We ran PBE+U on Mn2SeO4F2 (C2/c) and found that its net magnetization is 0.00 μB/atom. We ran r²SCAN on MnIrCoNi5 (Pmmm) and found that its net magnetization is 1.31 μB/atom. We ran r²SCAN on Pb2TiRuO6 (Pmm2) and found that its net magnetization is 0.20 μB/atom. We ran GGA-PBE on MnNiAs2 (P-3m1) (-3.6% biaxial strain in the (0001) plane) (remark: not the ground state) and found that its net magnetization is 0.52 μB/atom. We ran PBE+U on Ba4MnRe2O12 (R-3m) and found that its net magnetization is 0.26 μB/atom. We ran r²SCAN on NaMn6TlO12 (P2) and found that its net magnetization is 1.00 μB/atom. We ran GGA-PBE on TiRuO4 (Pmn2_1) (uniaxial strain ε = -2.25% along [001]) and found that its net magnetization is 0.02 μB/atom. When SnCu3O4 (P2/m) (under 1.5 GPa pressure) is calculated with SCAN, the net magnetization is 0.13 μB/atom.